Computed values

When the (111) facet of L12 Fe3Pt [Pm-3m] (8.5 Å film) is calculated with DFT-PBEsol, the E_vac − E_F is 5.03 eV.
We ran DFT-PBEsol on a thin (100)-oriented layer of AuAl (about 13 Å thick, with Pb for the outermost Al) and found that its E_vac − E_F is 4.06 eV.
When the (110) facet of B2 ruthenium monosilicide (8.3 Å film) is calculated with DFT-PBE, the E_vac − E_F is 4.89 eV.
We ran vdW-DF-cx on Sb substituting for Fe in a sheet of FeGa2S4 (1 in 4) and found that its E_vac − E_F is 4.16 eV.